First-principles data

* SnCu3 [Pmmn], D0a structure, axes b < c < a, in shear on (010) along [001], other stresses relaxed: RPBE τ_true(γ = 1.4%) 0.62 GPa, τ_true(γ = 3.5%) 1.50 GPa, τ_true(γ = 7%) 2.76 GPa, τ_true(γ = 8.8%) 3.27 GPa, τ_true(γ = 10.5%) 3.64 GPa, τ_true(γ = 12.1%) 3.76 GPa
* Mo3Si [Pm-3n], Cr3Si-type structure, in shear on (001) along [010], other stresses relaxed: RPBE τ_true(γ = 1.4%) 1.49 GPa, τ_true(γ = 3.5%) 3.74 GPa, τ_true(γ = 7%) 7.42 GPa, τ_true(γ = 10.5%) 10.9 GPa, τ_true(γ = 14%) 14.0 GPa, τ_true(γ = 17.5%) 16.5 GPa
* Ni [Fm-3m], in shear on (001) along [110], other stresses relaxed: RPBE τ_true(γ = 1.4%) 1.67 GPa, τ_true(γ = 3.5%) 4.13 GPa, τ_true(γ = 7%) 7.89 GPa, τ_true(γ = 10.5%) 11.0 GPa, τ_true(γ = 14%) 13.3 GPa
* TaC [Fm-3m], in shear on (111) along [11-2], other stresses relaxed: PBEsol (remark: past the first instability in r2SCAN) τ_true(γ = 56%) 57.0 GPa
* SrF2 [Fm-3m], fluorite-type structure, in shear on (111) along [11-2], other stresses relaxed: r2SCAN (remark: past the first instability in r2SCAN) τ_true(γ = 24.5%) 9.12 GPa, τ_true(γ = 28%) 10.2 GPa, τ_true(γ = 31.5%) 10.7 GPa, τ_true(γ = 32.4%) 10.7 GPa, τ_true(γ = 33.2%) 10.3 GPa, τ_true(γ = 35%) 9.11 GPa
* RuSi [Pm-3m], in shear on (112) along [-1-11], other stresses relaxed: PBEsol τ_true(γ = 1.4%) 1.80 GPa, τ_true(γ = 3.5%) 4.72 GPa, τ_true(γ = 7%) 9.94 GPa, τ_true(γ = 10.5%) 14.5 GPa, τ_true(γ = 14%) 17.2 GPa
* ZrC [Fm-3m], in shear on (110) along [1-10], other stresses relaxed: PBEsol τ_true(γ = 1.4%) 2.70 GPa, τ_true(γ = 3.5%) 6.72 GPa, τ_true(γ = 7%) 13.2 GPa, τ_true(γ = 10.5%) 19.0 GPa
* Co [Fm-3m], in shear on (111) along [11-2], other stresses relaxed: PBEsol (remark: past the first instability in PBEsol) τ_true(γ = 10.5%) 5.63 GPa, τ_true(γ = 12.2%) 5.96 GPa, τ_true(γ = 14%) 6.13 GPa, τ_true(γ = 15.7%) 6.17 GPa, τ_true(γ = 17.5%) 6.11 GPa, τ_true(γ = 21%) 5.42 GPa
* InP [F-43m], periodically ordered alloy containing 1 B_In per 8 In lattice sites, neutral In7BP8 cell of symmetry F-43m, in shear on (111) along [11-2], other stresses relaxed: RPBE τ_true(γ = 1.4%) 0.36 GPa, τ_true(γ = 3.5%) 0.87 GPa, τ_true(γ = 7%) 1.65 GPa, τ_true(γ = 10.5%) 2.30 GPa, τ_true(γ = 14%) 2.83 GPa, τ_true(γ = 17.5%) 3.25 GPa
* NiAl [Pm-3m], in shear on (112) along [11-1], other stresses relaxed: r2SCAN (remark: past the first instability in r2SCAN) τ_true(γ = 14%) 10.2 GPa, τ_true(γ = 17.5%) 12.9 GPa, τ_true(γ = 21%) 15.4 GPa, τ_true(γ = 24.5%) 17.2 GPa, τ_true(γ = 28%) 18.1 GPa, τ_true(γ = 31.5%) 18.2 GPa
* W5Si3 [I4/mcm], W5Si3-type structure, in shear on (110) along [001], other stresses relaxed: RPBE τ_true(γ = 1.4%) 1.38 GPa, τ_true(γ = 3.5%) 3.44 GPa, τ_true(γ = 7%) 6.71 GPa, τ_true(γ = 10.5%) 9.53 GPa, τ_true(γ = 14%) 11.5 GPa, τ_true(γ = 15.8%) 11.8 GPa